DFT results

rhombohedral GeTe | vdW-DF2 | elastic constant C33: 18.5 GPa | elastic constant C44: 10.1 GPa | elastic constant C66: 20.2 GPa